- bare Mo(110), Ru atom (in C5H5Ru; bonded to 5 C, and to 4 Mo of the surface) of the adsorbed product of the step RuCp2 → Ru(C5H5)* + C5H5*, coverage 0.89 per nm²: r2SCAN on r2SCAN+rVV10 geometries (remark: the product may have lower forms) ground-state partial charge on Ru from Bader analysis -0.29 e, Bader charge on core-ionised Ru, counting the hole's positive charge -0.51 e, extra electrons in the adsorbate's Bader volumes with the core hole relative to the ground state (overestimate of charge transfer) 1.13
- InGaZnO4 (P2/m), O-W pair (O_i–W_In), Ga and Zn ordered in rows, charge +3, on the In site with 6 O at 2.17 to 2.23 Å and the O site with 1 Ga at 1.94 Å and 3 In at 2.21 to 2.23 Å, atom: In with 7 O at 2.13 to 2.63 Å, 3.4 Å from the defect: PBEsol ΔSCF on r2SCAN geometries (remark: such values missed their lab check, which had only other elements) indium 3d core-electron binding energy minus its value at the same site in the defect-free lattice 1.04 eV, In 3d core-level shift with respect to the site-averaged pristine bulk value 1.02 eV
- GaN(10-10), with one NH2 on each top Ga and one H on each top N, etch step *NH + HCl(g) → Cl (on 1 Ga) + *NH-H (HCl splitting its H-Cl bond), 0.99 nm² cell: r2SCAN+rVV10 (remark: the saddle covers only a later part of the step; charges from the smooth valence density) total Bader charge of the gas-derived atoms at the transition state -0.29 e
- oxygen vacancy (V_O) close to the interface between amorphous SiO2 and amorphous InGaZnO4 (model 2), 0.5 Å into the amorphous InGaZnO4 from interface 2, total charge +1, reaction: H in the O vacancy → the vacancy + H on a nearby anion: r2SCAN meta-GGA (remark: one path at one site in one model; may include a change elsewhere in the stack; not checked against measurements) ΔE‡ (forward) 1.06 eV, ETS − EFS 0.37 eV, ΔE_rxn 0.69 eV
- 4H-SiC (P63mc), O on C's site next to interstitial O, 4H polytype, charge 0, C1 but nearly Cs symmetry, atom: one of the defect's two O, with 2 Si as neighbours: r2SCAN meta-GGA on-site force constant along the stiffest axis (all other atoms fixed) 58.5 eV/Å², second-largest eigenvalue of the single-atom Hessian (all other atoms frozen) 16.9 eV/Å², on-site force constant along the softest direction (all other atoms fixed) 5.88 eV/Å²
- bare Co(0001), TiCl4 adsorbed, 0.84 nm² cell: transition-state theory on rev-vdW-DF2//r2SCAN+rVV10 (remark: this method missed its lab check on desorption) Arrhenius activation energy of molecular desorption at 250 °C 2.25 eV, log10 k_des (k_des in s⁻¹) for desorption of the intact molecule at 150 °C -9.8, log10 k_des (k_des in s⁻¹) for desorption of the intact molecule at 250 °C -4.7, log10 k_des (k_des in s⁻¹) for desorption of the intact molecule at 350 °C -1.2, log10 k_des (k_des in s⁻¹) for desorption of the intact molecule at 450 °C 1.3
- hydroxylated α-cristobalite SiO2(101) (single silanols, 4.9 OH/nm²), surface O atom (bonded to H and Si, and to Zr of the adsorbate; level with the adsorbate-free surface's top heavy atom) beside the adsorbed product of the step O-Zr(NEtMe)3* + H2O → O-Zr(NEtMe)2(OH)* + HNEtMe (earlier: Zr(NEtMe)4 binds at O-H and loses NEtMe as HNEtMe), adsorption density 0.61 nm⁻²: HSE06 ΔSCF on r2SCAN+rVV10 geometries (remark: its lab check passed, but had no case like this; the product may have lower forms) EB(O 1s) (adsorbate-free surface E_vac = 0, calibrated to one experimental line) 538.96 eV, O 1s BE shift from the substrate signal 1.01 eV
- layered hexagonal (held flat) AlN with In on 50% of the cation sites, stress-free, one quasi-random Al24In24N48 cell: DFT (PBEsol) (remark: not checked against measurements) energy relative to the wurtzite-type (B4) structure 314.0 meV per formula unit
- non-crystalline In–Ga–Zn oxide with [In]:[Ga]:[Zn] = 1:4:1, O atom (neighbours Ga at 1.89 Å (which has 3 O), In at 2.15 Å (5 O), In at 2.15 Å (5 O), Ga at 2.25 Å (5 O); 2.53 Å from the defect) at an O vacancy (charge +1; the missing O was bonded to 1 In and 2 Ga; nearest metals Ga at 1.7 Å, In at 2.2 Å, Ga at 2.7 Å, In at 3.4 Å and Ga at 3.4 Å): LAK on r2SCAN geometries (remark: a learned potential made the glass; this form is never the stable one in HSE06) s-like net spin within the atom's PAW radius 0.009 electrons, p-orbital spin population in the atom's PAW sphere 0.063 electrons
- P21/c ZrO2 with 6.25% of the cations replaced by Ga, charge-balanced by O vacancies at 1.56% site concentration, εxx = εyy = -3% referred to the polar phase's (001) plane, this phase's own lowest-energy orientation, one SQS realization, Zr30Ga2O63: DFT-LDA (remark: not checked against measurements) mean static dielectric constant at fixed strain 18.5, static permittivity normal to the film at fixed strain, with its long axis along the film's normal and its twofold axis in the film's plane 16.0, mean optical dielectric constant 5.28, lowest principal static dielectric constant at constant strain 15.7, intermediate principal value of the clamped static dielectric tensor 19.1, largest principal static relative permittivity ε^S 20.8
- cubic Sc2O3 (Ia-3), scandium–oxygen divacancy (V_Sc–V_O), lowest formation energy configuration for each q: HSE06 hybrid DFT (remark: not checked against measurements) change in charged-state formation energy at EF = VBM, q = -3, hydrostatic ΔV/V = -1.5% 149 meV, change in charged-state formation energy at EF = VBM, q = -3, hydrostatic ΔV/V = +1.5% -168 meV, change in defect formation energy at -2% biaxial strain in the (001) plane, most favorable orientation, charge state -3, Fermi level at the VBM -70 meV, change in defect formation energy at +2% biaxial strain in the (001) plane, most favorable orientation, charge state -3, Fermi level at the VBM -599 meV, formation enthalpy change of the defect in charge state -3 with uniaxial loading along [110] to -1% strain, preferred orientation, Fermi energy at the valence-band edge -43 meV, formation enthalpy change of the defect in charge state -3 with uniaxial loading along [110] to +1% strain, preferred orientation, Fermi energy at the valence-band edge -145 meV
- rhombohedral-stacked WSe2 bilayer in the AbA BcB configuration, -4% equibiaxial strain, bottom-up stacking notation, uppercase anions: rev-vdW-DF2 with spin-orbit coupling (remark: not checked against measurements) valence band maximum at the K point with respect to the top-surface vacuum level -4.980 eV, layer-projected weight of the valence band maximum (VBM) on layer 1 from the bottom 1 %, layer-projected weight of the valence band maximum (VBM) on layer 2 from the bottom 99 %, CBM at 0.56 of Γ→K vs. vacuum (top surface) -4.090 eV, share of the CBM partial charge density in layer 1 from the bottom 56 %, share of the CBM partial charge density in layer 2 from the bottom 44 %
- a-HfSiO4, reaction Hf-O + H2O → Hf-OH + H-O of one molecule with one Hf-O bond, attack on Hf bonded to 6 O, cleaving one typical 2.07 Å bond to O that links 3 Hf, at 98° and 138° to that bond: transition-state theory on r2SCAN+rVV10 (remark: not checked against measurements; a learned potential made the glass; other bonds change too; may be several orders of magnitude too high; the search is unsure in glasses with a metal; the attacked bond doesn't fully break; no tunnelling or back reaction) log10 of the reaction rate per bond in s⁻¹ at 25 °C, in equilibrium with the gas at 1 bar -9.4
- amorphous Ga-Zn oxide (Ga:Zn = 5:1), Ga atom (neighbours O at 1.83, 1.84, 1.85 and 1.86 Å; nearest metal Ga at 3.05 Å; 2.5 Å from the defect) at interstitial H (charge +1; as a hydroxyl; nearest metals Ga at 2.3 Å, Ga at 2.4 Å, Ga at 2.5 Å, Ga at 2.5 Å and Ga at 3.1 Å): r2SCAN meta-GGA (remark: such values missed their lab check; a learned potential made the glass) nuclear quadrupole coupling constant C_Q of ⁷¹Ga 20.5 MHz, electric-field-gradient (EFG) asymmetry η 0.33
- non-crystalline Al2O3 with 7.2 surface OH groups per square nanometer, reaction O-H* + SiMe2(NMe2)2 → O-SiMe2(NMe2)* + HNMe2 (SiMe2(NMe2)2 = bis(dimethylamino)dimethylsilane), 1.11 nm² surface unit cell: ωB97M-V//r2SCAN+rVV10 (remark: not checked against measurements; one patch of a glass that a learned potential made; the gaseous product is hardly bound there; the slab has a lower form) reaction energy from the separated reactants to the adsorbed products -0.87 eV
- hydrogen-terminated germanium (100)-(2×1) with one hydrogen atom at each end of every dimer, gain peak (mostly the antisymmetric deformation of CH3 bonded to Si) in the infrared difference spectrum (after less before, reacting groups only, field normal to the surface, 20 cm-1 line width) of the step Ge-H* + SiMe3(NMe2) → Ge-SiMe3* + HNMe2, 1.3 nm² supercell: r2SCAN+rVV10 (remark: not checked against measurements; this method's intensities are noisy on Si and Ge, and weak ones by twofold or more; the product may have lower forms) infrared intensity per cell of a single line as high as the gain peak 4.1 km/mol
- bare Ru(0001) surface, reaction [C11H19O2]* + Ru(EtCp)2 → EtCp* + [C11H19O2]Ru(EtCp)* (Ru(EtCp)2 = bis(ethylcyclopentadienyl)ruthenium) at a full inhibitor layer of 2,2,6,6-tetramethyl-3,5-heptanedione (enol) (bound by Hthd → C11H19O2* + ½ H2; 1.9 per nm²), cell footprint 1.57 nm², gas pressure set to 10 Pa: transition-state theory on optB88-vdW//r2SCAN+rVV10 (remark: not checked against measurements; from a constrained structure, not a true saddle; with estimated vibrations) log10 of the rate constant from the adsorbed state in s⁻¹ at 250 °C -47.3
- substitutional Sb (Si site, 4.2 Å deep) in Si-terminated RhSi(011) (MnP prototype), b < a < c setting: BEEF-vdW on rescaled rev-vdW-DF2 geometries (remark: the same calculation in rev-vdW-DF2 missed its lab check on pure metals) substitution energy of Sb for Si (Sb referenced to gas-phase SbH3 minus 3/2 H2, Si to solid Si) 0.06 eV
- the gas-phase dissociative electron attachment e⁻ + RuH(CO)3 → Ru(CO)3 + H⁻: r2SCAN-D4//ωB97X-D3(BJ) (remark: not checked against measurements) thermochemical onset at 0 K 1.90 eV
- non-crystalline HfO2 with 6.7 surface OH groups per square nanometer, reaction C4H10O3P* + H* → C4H10 + HO3P* at a full inhibitor layer of butylphosphonic acid (bound by BuPO3H2 + OH* → PC4H10O3* + H2O; 3.3 per nm²), 1.19 nm² surface unit cell: transition-state theory on HSE06-D3(BJ)//r2SCAN+rVV10 (remark: r2SCAN+rVV10 missed its lab check on layers' densities and losses; one patch of a glass that a learned potential made; other bonds change too; the loss may only thin the layer; with estimated vibrations) log10 of the net rate per site in s⁻¹ at 150 °C, for this reaction in the absence of competing ones -29.4, log10 of the net rate per site in s⁻¹ at 250 °C, for this reaction in the absence of competing ones -21.2, log10 of the net rate per site in s⁻¹ at 350 °C, for this reaction in the absence of competing ones -15.5, log10 of the net rate per site in s⁻¹ at 450 °C, for this reaction in the absence of competing ones -11.5
- fcc Rh(111)/Rh(111) interface with 7.1 × 10¹⁴ C atoms/cm² between the two sides, listed from the bottom up, close-packed rows parallel, the two leads twinned: r2SCAN + Landauer transport (remark: this method missed its lab check on sharp joins of pure metals; an idealized interface; it has moments that may be an artifact) Sharvin-corrected specific resistance 0.380 fΩ m², mean electron reflectance 45.2 %, Landauer conductance divided by cross-sectional area 1.190 ×10¹⁵ S/m²
- interstitial O in non-crystalline In-Zn oxide of metal ratio In:Zn = 2:1, charge 0, as a peroxide ion, with O bonded to In at 2.21 Å, In at 2.27 Å, In at 2.27 Å, and O bonded to In at 2.09 Å, In at 2.36 Å, In at 2.64 Å: r2SCAN meta-GGA (remark: a learned potential made the glass) length of the O-O bond 1.489 Å, highest local vibrational mode frequency of the defect (harmonic, frozen host) 846 cm-1, average Bader effective charge of the O in question -0.71 e
- loss of OH from Ti(OH)4 to give Ti(OH)3 in the gas phase: B2GP-PLYP-D3(BJ)//ωB97X-D3(BJ) (remark: not checked against measurements) bond strength (BDE, 0 K) 4.52 eV
- transition state in the aqueous cleavage of the Si-H bond of Si(SiH3)3-H (a cluster model of silicon) by HF with HCl, 3 further explicit waters, etchant at 1 mol/L, its parts already together, direct path with no adduct; at this point: Si-F forms, Si-H breaks and 2 H transfers: ωB97M-V/SMD//B3LYP-D4 WBI of the Si–H bond to the leaving group 0.70, IAO charge on the central Si atom 0.18 e, IAO partial charge of the leaving hydrogen atom -0.24 e, Si-F WBO (bond being formed) 0.17
- gas-phase reaction Mo(C6H6)(CO)3 → Mo(CO)3 + C6H6: CCSD(T)//PBE0-D3(BJ) (remark: not checked against measurements) ΔHr(T = 298 K) 277.7 kJ mol⁻¹
- β-Si3N4(0001) with surface group densities of 6.0 nm⁻² for NH2 and 6.0 nm⁻² for NH, etch step (*N)2(*NH)Si(OH) + HCOOH(g) → (*N)(*NH)Si(OCHO)(OH) + *NH (HCOOH breaking the Si-N back bond (to *N)), 1.50 nm² supercell: HSE06-D3(BJ)//r2SCAN+rVV10 with a CCSD(T) cluster correction (remark: not checked against measurements) energy of adsorption before reaction (negative = favourable) -0.67 eV, E(product) − E(separated reactants) 1.10 eV
- wurtzite Al0.75Sc0.25N with Zn on 18.8% of the cation sites and compensating vacancies on 6.25% of the N sites, stress-free, one quasi-random Al27Sc12Zn9N45 cell: r2SCAN+rVV10 (remark: this method missed its lab check) ordinary component of the high-frequency dielectric tensor, E ⊥ c 5.09, electronic contribution-only relative permittivity ε∞,33, 3 ∥ c 5.43
- atomic carbon overlayer on the Ni/Si-terminated (010) surface of NiSi (b < a < c setting), 1.16 nm² surface supercell: rev-vdW-DF2 (remark: not checked against measurements; the surface itself rearranges; at best metastable in rev-vdW-DF2) ΔEf per adsorbate at 12.1 nm^-2 vs. CH4(g) and H2(g), mean 2.54 eV, ΔEf per adsorbate at 13.9 nm^-2 vs. CH4(g) and H2(g), mean 2.69 eV
- gas-phase ligand exchange MoCp2Cl2 + AlH3 → MoHCp2Cl + AlH2Cl: PW6B95-D3(BJ)//ωB97X-D3(BJ) (remark: not checked against measurements) ΔHr(T = 298 K) -112.2 kJ mol⁻¹
- dissociative electron ionisation of an isolated MoO molecule into Mo⁺, neutral O and 2 outgoing electrons: CCSD(T)//ωB97X-D3(BJ) (remark: not checked against measurements; a large triples correction) thermochemical onset at 0 K 12.42 eV
- wurtzite ZnO alloyed with Be at 8.33% of the cation sites, (0001) growth plane, 0% biaxial strain, disorder represented by a single quasi-random Zn44Be4O48 supercell: r2SCAN meta-GGA (remark: not checked against measurements) clamped static relative permittivity perpendicular to the c axis 8.72, εzz (static, z ∥ c) at constant strain 9.58
- the intrinsic stacking fault on (111) in a random zinc-blende InP0.5As0.5 alloy, without segregation: r2SCAN meta-GGA normal expansion of the fault 0.019 Å